AlCu (P4/mmm)
functional: DFT-PBEsol
remark: without LO-TO splitting
highest phonon wavenumber at q = 0 (without LO–TO splitting): 264 1/cm